Simulation summary

We ran RPBE on rescaled PBEsol geometries on a foreign Si atom on the (111) crystal face of Co [Fm-3m] (vicinal (332) face without reconstruction, 11.3 Å terraces separated by close-packed B ledges (triangular microfacets), one Si solute per 7.3 Å of ledge, replacing an outermost-layer Co atom at the foot of the ledge) and found that its Si site moment, m(Si) is 0.1 μB.
We ran optB88-vdW//rev-vdW-DF2 on HCOOH on Ru(0001) with 3.1 Me-amd nm⁻² preadsorbed (1.59 nm² cell, Me-amd: N,N'-dimethylacetamidinate) (remark: the same calculation in rev-vdW-DF2 missed its lab check on clean surfaces) and found that its ΔE_ads (negative for stable adsorption) is -0.58 eV.
When the Si dangling bond with one back bond each to Ge, O and Si near the SiO2/Si0.5Ge0.5(001) interface (Si0.5Ge0.5 strained to Si) (0.7 Å into the Si0.5Ge0.5 from interface 2, total charge 0, reaction: Si-H + HF → Si-F + H2) is calculated with r2SCAN + harmonic transition-state theory (remark: one path at one site in one model; the products have a lower arrangement; only H's modes are counted; no tunnelling; not checked against measurements), the KIE (k_H/k_D) of the reverse reaction at 125 °C is 1.9 and the KIE (k_H/k_D) of the reverse reaction at 400 °C is 2.0.
When P on the Ga site (P_Ga) in GaP (charge -1, spin 1/2, about C3v symmetry, nucleus: Ga with 4 P at 2.36 Å, 7.77 Å from the atom with the most spin, mean of 6 alike) is calculated with PBEsol on HSE06 geometries (remark: the isotropic part lacks core polarization), the isotropic hf interaction constant a of ⁶⁹Ga is 60.9 MHz and the anisotropic part (A∥ − a_iso)/2 of the ⁶⁹Ga hyperfine interaction is 1.06 MHz.
We ran DFT-r2SCAN on Sb on Ta's site in Ta2C [P-3m1] and found that its Sb Bader charge is -0.29 e, its Sb site moment, m(Sb) is 0 μB, its trace of the relaxation volume tensor is 3.1 Å^3, its d_min(Sb-C) is 2.52 Å and its d_min(Sb-Ta) is 2.79 Å.
We ran PBEsol on HSE06 geometries on a Si vacancy (charge -1; spin moment 1 μB; 8.6 Å into the Si from the interface; nearest its centre are Si at 1.9 Å, Si at 2.0 Å and Si at 2.1 Å) in a stack of SiO2/Si(110) (remark: atoms' shifts narrowly missed their lab check; one small model of the interface) and found that its Si 2p ΔBE due to the defect (initial state, single atom, r = 1.9 Å from the defect centre) is 0.24 eV, its Si 2p ΔBE due to the defect (initial state, single atom, r = 2.0 Å from the defect centre) is 0.22 eV, its defect-induced Si 2p core-level binding energy shift (initial-state approximation, single atom at 2.1 Å from the defect centre, lower-valued of 2 groups there) is -0.42 eV, its initial-state ΔBE(Si 2p) due to the defect (single atom, higher ΔBE of 2 site types 2.1 Å from defect center) is -0.32 eV, its defect-induced Si 2p core-level binding energy shift (initial-state approximation, mean of 2 atoms at 3.5 Å from the defect centre) is 0.04 eV and its defect-induced Si 2p core-level binding energy shift (initial-state approximation, mean of 2 atoms at 3.7 Å from the defect centre) is -0.23 eV.
When one Ar atom in amorphous CaMgSi2O6 network is calculated with transition-state theory on rev-vdW-DF2 on r2SCAN+rVV10 geometries (remark: not checked against measurements; a learned potential made the glass; uncertain by an order of magnitude or more; a real film may be far more permeable; in some cells a lower path may be missing, or the top is approximate, as no saddle converged), the dilute-gas permeability at 25 °C (log10 of the value in mol/(m s Pa), median of 5 cells) is -56.1, the dilute-gas permeability at 200 °C (log10 of the value in mol/(m s Pa), median of 5 cells) is -40.6, the dilute-gas permeability at 400 °C (log10 of the value in mol/(m s Pa), median of 5 cells) is -32.8 and the dilute-gas permeability at 900 °C (log10 of the value in mol/(m s Pa), median of 5 cells) is -24.9.
When the band of the bend of OH bonded to three Ti (the lower in wavenumber of 2 such; 5 modes per cell) on TiN(111) terminated by a full O layer in the next N positions, with H bound to one O in three (cell covering 0.9 square nanometres) is calculated with DFT-PBEsol (remark: not checked against measurements; an idealized termination), the IR intensity per cell from the dynamic dipole normal to the surface is 0.2 km/mol.
When the adsorbed product of the step O-H* + O-ZnEt* → (O)2Zn* + C2H6 (earlier: ZnEt2 binds at O-H and loses Et as C2H6) on hydroxyl-terminated beta-Ga2O3 (010) surface carrying 5.8 OH/nm² at terminal sites and 5.8 OH/nm² at bridging sites (0.73 nm⁻² coverage) is calculated with r2SCAN on r2SCAN+rVV10 geometries (remark: the product may have lower forms), the ΔE_vac relative to the adsorbate-free surface is -0.13 eV.
When Fe on Hf's site in HfZrO4 [Pc] (net spin 5 μB at charge -1 and 4 μB at charge -2) is calculated with DD-r2SCAN (remark: such values missed their lab check), the Franck–Condon energy E_FC in final charge state -1, from the ground-state geometry of initial charge state -2 is 1.01 eV, the Huang–Rhys factor S for relaxation in charge state -1 from the geometry of charge state -2 is 18, the effective harmonic phonon energy of the q = -1 potential energy curve in the -1/-2 configuration coordinate diagram is 49 meV, the Franck–Condon energy E_FC in final charge state -2, from the ground-state geometry of initial charge state -1 is 1.01 eV, the Huang–Rhys factor S for relaxation in charge state -2 from the geometry of charge state -1 is 19 and the effective harmonic phonon energy of the q = -2 potential energy curve in the -1/-2 configuration coordinate diagram is 45 meV.
We ran harmonic transition-state theory on RPBE//rev-vdW-DF2 on the reaction Rh(hfac)(CO)2* + O* → Rh(CO)2* + CF3C(O)2CHC(CF3)O* on Rh(111) (hfac: hexafluoroacetylacetonate) (remark: a ligand is bound by another atom than usual; the saddle is only one stage's, and another may be higher; DFT didn't follow the whole path) and found that its log10 of the reverse rate coefficient in s⁻¹ per surface site at 300 °C, for unit coverages of the reacting species is 8.3.
We ran r2SCAN+rVV10 with HSE06 band edges on P on Zn's site in MgZnSe2 [P-4m2] (an ordered alloy) and found that its ZPL (h⁺ capture at q = 0) is 1.68 eV, its lattice relaxation energy for hole capture by the 0 charge state is 0.94 eV, its mean phonon energy E_ph for capture of a hole by the 0 charge state is 13 meV, its HR factor S, lower limit (h⁺ capture, charge state 0) is 71.6, its classical barrier ΔE_b for non-radiative hole capture in the 0 charge state is 0.15 eV and its PL band width W(300 K) for hole capture by the 0 state is 0.52 eV.